DFT results

At the SevenNet-0 (machine-learned potential) level, Rh_Ga^{0} (site 3 of 3) in Sr2Rh3CuGa4 (space group P-4m2) (30-atom simulation cell, with respect to the elemental phases) shows a defect formation enthalpy ΔH_f of 1.5 eV. According to SCAN+rVV10, Ti3Al7 (space group C2/m) has an average DOS within approximately ±0.2 eV of the Fermi level of 0.446 states/eV per atom. According to r2SCAN+rVV10, Ge_Te^{0} (site 3 of 4) in SnGe3Te4 (space group Pm) (32-atom simulation cell) has a computed width of the largest electronic gap close to E_F of 0.276 eV and a computed ε(lowest unoccupied) − ε(highest occupied) of 0.000 eV. According to PET-OMAD-S (machine-learned potential), Ga_Si in YRe4Si2 (space group P42/mnm) (1 out of 8) has a substitution energy of 1.2 eV. At the AM05 level, Au_Hg in Mg2CdHgSe4 (space group I-42m) (1 out of 4) (remark: doubtful) shows a total spin magnetic moment of the cell of 0.334 Bohr magnetons and a maximum spin magnetic moment on a single atom of 0.082 Bohr magnetons. According to HSE06, A15 Ti3Pt has an average DOS within approximately ±0.4 eV of the Fermi level of 0.860 states/eV per atom, a Voigt–Reuss–Hill shear modulus of 46.13 GPa, a VRH Young's modulus of 127.3 GPa, a C11 of 250.0 GPa, a C12 of 139.0 GPa and a C44 of 40.76 GPa. At the r2SCAN+SOC level, a neutral Pd vacancy (site 3 of 5) in Pd12AuSn3 (space group P4/mmm) (32-atom cell, from the pure elements) (remark: doubtful: it includes the strain energy of another functional's geometry) shows a defect formation enthalpy ΔH_f of 1.0 eV. According to PBEsol, Cd_V in coulsonite (FeV2O4) (1 out of 8) has a cell length a of 8.360 Å, a mean distance between the dopant and its 6 nearest neighbours of 2.245 Å and a relative change in mean atomic volume of 2.484 %. According to PET-OMat-S (machine-learned potential), Zr2AuGe2(100) surface (space group P4/mbm) (13.6 Å thick layer) has a surface formation energy of 1.4 J/m2. According to r2SCAN-L, BaCdO2(001) surface (space group Pnma) (17.9 Å thick layer) (remark: doubtful: it includes the strain energy of another functional's geometry) has a surface formation energy of 0.9 J/m2. According to SevenNet-0 (machine-learned potential), a neutral Si vacancy (site 3 of 5) in SiGe (space group Imm2) (32-atom cell, Si-rich) has a defect formation enthalpy ΔH_f of 1.9 eV. At the HSE06 level, La2PtPd(11-20) surface (space group R-3m) (4.2 Å thick layer) (remark: doubtful: it includes the strain energy of another functional's geometry) shows a surface formation energy of 0.9 J/m2. According to PBEsol, I_Te (site 1 of 3) in TiSn3S4Te4 (space group Cm) (1 out of 8) has a substitution energy of -0.8 eV. At the SevenNet-l3i5 (machine-learned potential) level, Hg3Zn2Te5(100) surface (space group C2) (15.0 Å thick layer) shows a surface formation energy of 0.3 J/m2. At the PBEsol level, Cu_i^{0} in NaMgCuF6 (space group P312) (27-atom simulation cell) shows a total spin magnetic moment of the cell of 5 Bohr magnetons and a maximum spin magnetic moment on a single atom of 0.942 Bohr magnetons. According to SOGGA, V_Pd^{0} (4-fold site) in Y2Pd3CuGa4 (space group P-4m2) (30-atom simulation cell) has an average DOS within approximately ±0.4 eV of the Fermi level of 0.528 states/eV per atom. At the HSE06 level, a neutral Rh vacancy in RhPt (space group P4/nmm) (32-atom cell) shows an average DOS within approximately ±0.4 eV of the Fermi level of 0.932 states/eV per atom. According to HSE06, C substituting for O (5-fold site) in Ca2SnO4 (space group Pbam) (1 in 32) has a computed width of the largest electronic gap close to E_F of 2.558 eV, a computed ε(lowest unoccupied) − ε(highest occupied) of 2.558 eV, a total spin magnetic moment of the cell of 2 Bohr magnetons and a maximum spin magnetic moment on a single atom of 1.206 Bohr magnetons. As measured, undoped Ca2SnO4 (Pbam) has a band gap of 5.05 eV. At the HSE06 level, BaAu5(10-10) surface (space group P6/mmm) (8.0 Å thick layer) shows an electron work function of 4.2 eV. According to r²SCAN, ScZr2N3(10-10) surface (space group P-3m1) (11.1 Å thick layer) has a mean NN distance of 2.148 Å, an extent of the slab's atomic coordinates along the surface normal of 9.934 Å and a shortest interatomic contact of 1.963 Å. According to HSE06, the (10-10) surface of TiIr3 (space group P63/mmc) (9.5 Å film) (remark: doubtful: it includes the strain energy of another functional's geometry) has a surface formation energy of 2.9 J/m2. At the r2SCAN+D3(BJ)-ATM+SOC level, Au_Pd in Zr2PdAl3 (space group P63/mmc) (1 out of 6) shows a substitution energy of 0.2 eV. According to HSE06, Sr4SiGeO8 (space group Cmmm) has a mean bond length at the Ge site for 6-fold coordination of 1.915 Å. At the PBEsol level, V_Si^{0} (site 2 of 3) in Ge2Si3 (space group I-4m2) (30-atom simulation cell) shows a computed ε(lowest unoccupied) − ε(highest occupied) of 0.000 eV.